Calculated properties

| Crystal | Case | Functional | Remark | Result |
|---|---|---|---|---|
| Y-doped monoclinic ZrO2 (P21/c) with Y on 12.5% of cation sites and charge-compensating vacancies on 3.12% of O sites | in-plane lattice fixed to the polar phase's (001) plane at 0% biaxial strain, most stable orientation of this phase, one Zr28Y4O62 special quasirandom structure | r²SCAN+rVV10 | not checked against measurements | mean static permittivity (at fixed strain) 19.2; static permittivity normal to the film (at fixed strain, with its long axis along the film's normal and its twofold axis in the film's plane) 16.7; mean optical permittivity 4.72; lowest principal static permittivity (at fixed strain) 16.5; middle principal static permittivity (at fixed strain) 20.2; highest principal static permittivity (at fixed strain) 21.0 |
| a (100) superlattice of anatase TiO2 and SnO2 | 3 and 1 cation planes in turn, stress-free, space group Pmma, the ideal anatase cell's axes, single domain at 0 K and fixed strain | PBEsol | the same calculation in r2SCAN+rVV10 missed its lab check | mean static permittivity 51.8; static permittivity normal to the layers 63.3; static permittivity along a 63.3; static permittivity along b 69.9; static permittivity along c 22.3 |
| lanthanum-substituted HfO2 in the ferroelectric o-phase (Pca21) with a cation doping level of 6.25%, a compensating vacancy concentration of 1.56% of O sites and sequential dopant filling of adjacent (001) cation layers | no external stress, supercell composition Hf30La2O63 | LDA | - | mean static permittivity (at fixed strain) 22.0; static permittivity along the long axis a (at fixed strain) 19.9; static permittivity along b (at fixed strain) 23.5; static permittivity along the polar axis c (at fixed strain) 22.5 |
| perovskite BaZrO3 with 1 Zr substituting for Ba and 1 Ba vacancy per 8 formula units | lowest-energy ordering among those sampled, stress-free, SG Pmm2, pseudocubic lattice parameters a ≤ b ≤ c, single domain at 0 K under clamped (fixed-strain) conditions | r²SCAN+rVV10 with PBEsol's Born charges and ε∞ | this method missed its lab check; the cell is polar, so this may be a frozen ferroelectric's response | mean static permittivity 32.8; static permittivity along a 29.6; static permittivity along b 35.0; static permittivity along c 33.9 |
| tetragonal (P42/nmc) Hf0.25Zr0.75O2 with La on 12.5% of the cation sites and compensating vacancies on 3.12% of the O sites | stress-free, one quasi-random Zr21Hf7La4O62 cell | r2SCAN | the same calculation in r2SCAN+rVV10 missed its lab check; the tetragonal cell is distorted, and is tetragonal only on average | mean static permittivity (at fixed strain) 35.7; lowest principal static permittivity (at fixed strain) 29.9; middle principal static permittivity (at fixed strain) 34.7; highest principal static permittivity (at fixed strain) 42.4 |
| P42/nmc tetragonal Hf0.5Zr0.5O2 containing 6.25% lanthanum and 6.25% tantalum on the metal sites | in-plane lattice fixed to the polar phase's (001) plane at +2% biaxial strain, most stable orientation of this phase, one Hf14Zr14La2Ta2O64 special quasirandom structure | LDA | the same calculation in r2SCAN+rVV10 missed its lab check; the tetragonal cell is distorted, and is tetragonal only on average | mean static permittivity (at fixed strain) 19.9; static permittivity normal to the film (at fixed strain, with its fourfold axis in the film's plane) 22.3; lowest principal static permittivity (at fixed strain) 14.7; middle principal static permittivity (at fixed strain) 21.0; highest principal static permittivity (at fixed strain) 24.1 |
| anatase TiO2 co-doped with 2 Zn and 4 Sb on Ti sites per 12 formula units | lowest arrangement found, stress-free, space group Cc, the ideal anatase cell's axes a ≤ b, single domain at 0 K and fixed strain | r²SCAN+rVV10 with PBEsol's Born charges and ε∞ | this method missed its lab check | mean static permittivity 22.5; static permittivity along a 19.8; static permittivity along b 32.4; static permittivity along c 15.4 |
| Mg-doped, O-deficient tetragonal Hf0.75Zr0.25O2 (P42/nmc) with Mg on 6.25% of cation sites and compensating vacancies on 3.12% of O sites | stress-free, Hf23Zr7Mg2O62 SQS supercell, one configuration | r²SCAN+rVV10 | this method missed its lab check; the tetragonal cell is distorted, and is tetragonal only on average | mean static permittivity (at fixed strain) 29.0; lowest principal static permittivity (at fixed strain) 19.7; middle principal static permittivity (at fixed strain) 30.1; highest principal static permittivity (at fixed strain) 37.2 |
| monoclinic P21/c polymorph of HfO2 doped with yttrium (6.25% of metal sites, each cation plane normal to the polar phase's b axis filled before the adjacent one is started) and compensated by oxygen vacancies (1.56% of oxygen sites) | no external stress, supercell composition Hf30Y2O63 | PBEsol | - | mean static permittivity (at fixed strain) 18.1; lowest principal static permittivity (at fixed strain) 15.1; middle principal static permittivity (at fixed strain) 18.8; highest principal static permittivity (at fixed strain) 20.4 |
| Hf0.75Zr0.25O2:Ca (Pca2₁, 3.12% cation-site substitution, 1.56% of O sites vacant for charge balance) | stress-free, Hf23Zr8CaO63 SQS supercell, one configuration | r2SCAN | - | mean static permittivity (at fixed strain) 22.5; static permittivity along the long axis a (at fixed strain) 19.8; static permittivity along b (at fixed strain) 23.9; static permittivity along the polar axis c (at fixed strain) 23.8 |
| perovskite (SrZrO3)_8 containing 1 substitutional Ge at Zr positions | P-1 symmetry, cell clamped at its zero-stress size and shape, pseudocubic a ≤ b ≤ c, single domain, T = 0 K | PBEsol | the same calculation in r2SCAN+rVV10 missed its lab check | mean static permittivity 40.9; static permittivity along a 42.2; static permittivity along b 41.9; static permittivity along c 38.8 |
| rock-salt-structured SrO with Sr-site Ba substitution (8 in 16 f.u.) | single stress-free SQS, space group P1, pseudocubic axes a ≤ b ≤ c, single-domain response at 0 K and constant strain | PBEsol | the same calculation in r2SCAN+rVV10 missed its lab check | mean static permittivity 61.6; static permittivity along a 76.8; static permittivity along b 53.4; static permittivity along c 54.6 |
| monoclinic (P21/c) HfO2 with Sc on 6.25% of the cation sites and H on 3.12% of the anion sites | stress-free, one quasi-random Hf30Sc2O62H2 cell | PBEsol | - | mean static permittivity (at fixed strain) 17.8; lowest principal static permittivity (at fixed strain) 14.9; middle principal static permittivity (at fixed strain) 18.5; highest principal static permittivity (at fixed strain) 20.0 |
| monoclinic HfO2, space group P21/c, with Y on 12.5% and W on 6.25% of cation sites | stress-free, Hf26Y4W2O64 SQS supercell, one configuration | r2SCAN | - | mean static permittivity (at fixed strain) 19.1; lowest principal static permittivity (at fixed strain) 15.3; middle principal static permittivity (at fixed strain) 20.1; highest principal static permittivity (at fixed strain) 22.0 |
| perovskite BaTiO3 with 1 Y for Ti and 1 interstitial H in 8 formula units | lowest arrangement found, stress-free, space group P1, pseudocubic axes a ≤ b ≤ c, single domain at 0 K and fixed strain | r²SCAN+rVV10 with PBEsol's Born charges and ε∞ | this method missed its lab check; the cell is polar, so this may be a frozen ferroelectric's response | mean static permittivity 33.1; static permittivity along a 42.4; static permittivity along b 34.1; static permittivity along c 22.8 |
| P42/nmc tetragonal Hf0.5Zr0.5O2 containing 3.12% strontium and 3.12% tungsten on the metal sites | stress-free, Hf15Zr15SrWO64 SQS supercell, one configuration | r²SCAN+rVV10 | this method missed its lab check; linear only in small fields | mean static permittivity (at fixed strain) 50.7; lowest principal static permittivity (at fixed strain) 20.3; middle principal static permittivity (at fixed strain) 54.7; highest principal static permittivity (at fixed strain) 77.3 |
| 8-formula-unit BaZrO3 perovskite supercell with 1 Y substituted for Zr and 1 F for O | lowest-energy config. found, zero-stress cell, s.g. Cm, pc axes a ≤ b ≤ c, monodomain, const. strain, 0 K | r²SCAN+rVV10 with PBEsol's Born charges and ε∞ | this method missed its lab check; the cell is polar, so this may be a frozen ferroelectric's response | mean static permittivity 43.5; static permittivity along a 47.3; static permittivity along b 41.6; static permittivity along c 41.6 |
| Sc-doped monoclinic Hf0.75Zr0.25O2 (P21/c) with Sc on 12.5% of cation sites and charge-compensating vacancies on 3.12% of O sites | stress-free, Hf21Zr7Sc4O62 SQS supercell, one configuration | r2SCAN | - | mean static permittivity (at fixed strain) 17.7; lowest principal static permittivity (at fixed strain) 15.2; middle principal static permittivity (at fixed strain) 18.5; highest principal static permittivity (at fixed strain) 19.4 |
| Pr-doped monoclinic Hf0.5Zr0.5O2 (P21/c) with Pr on 12.5% of cation sites and charge-compensating vacancies on 3.12% of O sites | stress-free, Hf14Zr14Pr4O62 SQS supercell, one configuration | HSE06 | - | mean static permittivity (at fixed strain) 18.9; lowest principal static permittivity (at fixed strain) 16.4; middle principal static permittivity (at fixed strain) 19.3; highest principal static permittivity (at fixed strain) 20.9 |
| monoclinic P21/c Hf0.25Zr0.75O2 doped with 3.12% Ti on the cation sites | stress-free, Zr24Hf7TiO64 SQS supercell, one configuration | HSE06 | - | mean static permittivity (at fixed strain) 19.5; lowest principal static permittivity (at fixed strain) 16.1; middle principal static permittivity (at fixed strain) 20.0; highest principal static permittivity (at fixed strain) 22.4 |
| P42/nmc tetragonal HfO2 containing 6.25% strontium and 6.25% tungsten on the metal sites | stress-free, Hf28Sr2W2O64 SQS supercell, one configuration | r²SCAN+rVV10 | this method missed its lab check; the tetragonal cell is distorted, and is tetragonal only on average | mean static permittivity (at fixed strain) 27.7; lowest principal static permittivity (at fixed strain) 24.1; middle principal static permittivity (at fixed strain) 27.6; highest principal static permittivity (at fixed strain) 31.4 |
| polar orthorhombic (Pca21) Hf0.5Zr0.5O2 with Mg on 6.25% of the cation sites and W on 6.25% of the cation sites | stress-free, one quasi-random Hf14Zr14Mg2W2O64 cell | HSE06 | - | mean static permittivity (at fixed strain) 24.0; static permittivity along the long axis a (at fixed strain) 20.1; static permittivity along b (at fixed strain) 26.1; static permittivity along the polar axis c (at fixed strain) 25.8 |
| Sc,V-codoped polar orthorhombic HfO2 (Pca2₁) with 3.12% Sc and 3.12% V on the cation sites | stress-free, Hf30ScVO64 SQS supercell, one configuration | r²SCAN+rVV10 | - | mean static permittivity (at fixed strain) 23.7; static permittivity along the long axis a (at fixed strain) 21.7; static permittivity along b (at fixed strain) 24.9; static permittivity along the polar axis c (at fixed strain) 24.4 |
| Ge,Ce-codoped polar orthorhombic Hf0.5Zr0.5O2 (Pca2₁) with 3.12% Ge and 3.12% Ce on the cation sites | stress-free, Hf15Zr15GeCeO64 SQS supercell, one configuration | LDA | - | mean static permittivity (at fixed strain) 23.4; static permittivity along the long axis a (at fixed strain) 20.3; static permittivity along b (at fixed strain) 25.5; static permittivity along the polar axis c (at fixed strain) 24.5 |
| monoclinic (P21/c) ZrO2 with La on 3.12% of the cation sites, Sc on 3.12% of the cation sites and compensating vacancies on 1.56% of the O sites | stress-free, one quasi-random Zr30LaScO63 cell | PBEsol | - | mean static permittivity (at fixed strain) 21.0; lowest principal static permittivity (at fixed strain) 17.6; middle principal static permittivity (at fixed strain) 22.0; highest principal static permittivity (at fixed strain) 23.4 |
| Hf0.5Zr0.5O2, tetragonal, S.G. P42/nmc, 6.25% of cation sites occupied by Sn | in-plane lattice fixed to the polar phase's (111) plane at +2% biaxial strain, most stable orientation of this phase, one Hf15Zr15Sn2O64 special quasirandom structure | r²SCAN+rVV10 | this method missed its lab check; the tetragonal cell is distorted, and is tetragonal only on average | mean static permittivity (at fixed strain) 39.7; static permittivity normal to the film (at fixed strain, with its fourfold axis at about 55° to the film's normal) 27.4; lowest principal static permittivity (at fixed strain) 17.6; middle principal static permittivity (at fixed strain) 33.2; highest principal static permittivity (at fixed strain) 68.4 |
| BaZrO3 perovskite (2 Er_Zr + 1 O vacancy per 8 f.u.) | lowest-energy ordering among those sampled, stress-free, SG Pmm2, pseudocubic lattice parameters a ≤ b ≤ c, single domain at 0 K under clamped (fixed-strain) conditions | LDA | the same calculation in r2SCAN+rVV10 missed its lab check; the cell is polar, so this may be a frozen ferroelectric's response | mean static permittivity 37.8; static permittivity along a 42.9; static permittivity along b 36.2; static permittivity along c 34.4 |
| monoclinic ZrO2, space group P21/c, with Sc on 12.5% and W on 6.25% of cation sites | stress-free, Zr26Sc4W2O64 SQS supercell, one configuration | PBEsol | - | mean static permittivity (at fixed strain) 21.6; lowest principal static permittivity (at fixed strain) 17.4; middle principal static permittivity (at fixed strain) 22.5; highest principal static permittivity (at fixed strain) 24.9 |
| P42/nmc tetragonal HfO2 containing 12.5% aluminum and 6.25% tungsten on the metal sites | stress-free, Hf26Al4W2O64 SQS supercell, one configuration | LDA | the same calculation in r2SCAN+rVV10 missed its lab check; the tetragonal cell is distorted, and is tetragonal only on average | mean static permittivity (at fixed strain) 29.9; lowest principal static permittivity (at fixed strain) 19.5; middle principal static permittivity (at fixed strain) 29.0; highest principal static permittivity (at fixed strain) 41.1 |
| Sc-doped monoclinic HfO2 (P21/c) with Sc on 12.5% of cation sites and charge-compensating vacancies on 3.12% of O sites | in-plane lattice fixed to the polar phase's (001) plane at 0% biaxial strain, most stable orientation of this phase, one Hf28Sc4O62 special quasirandom structure | PBEsol | not checked against measurements | mean static permittivity (at fixed strain) 17.7; static permittivity normal to the film (at fixed strain, with its long axis along the film's normal and its twofold axis in the film's plane) 15.6; mean optical permittivity 4.89; lowest principal static permittivity (at fixed strain) 15.1; middle principal static permittivity (at fixed strain) 18.9; highest principal static permittivity (at fixed strain) 19.0 |
| a (110) superlattice of perovskite SrTiO3 and SrHfO3 | 3 and 1 cation planes in turn, stress-free, space group P21, pseudocubic axes a ≤ b, single domain at 0 K and fixed strain | r²SCAN+rVV10 with PBEsol's Born charges and ε∞ | this method missed its lab check; the cell is polar, so this may be a frozen ferroelectric's response; omits the quantum motion that keeps real SrTiO3 non-polar | mean static permittivity 78.1; static permittivity normal to the layers 78.1; static permittivity along a 102; static permittivity along b 91.9; static permittivity along c 40.2 |
| ZrO2:Ho (Pca2₁, 6.25% cation-site substitution, 1.56% of O sites vacant for charge balance) | stress-free, Zr30Ho2O63 SQS supercell, one configuration | r²SCAN+rVV10 | - | mean static permittivity (at fixed strain) 25.3; static permittivity along the long axis a (at fixed strain) 21.2; static permittivity along b (at fixed strain) 26.4; static permittivity along the polar axis c (at fixed strain) 28.2 |